Calculated properties

compound; space group; functional; remark; highest-frequency Γ mode without LO–TO splitting [cm^-1]
tetragonal SrCaZn₂Cl₈; #82; PBEsol; without LO-TO splitting; 289
rhombohedral ScTaP₂; #166; r2SCAN; without LO-TO splitting; 381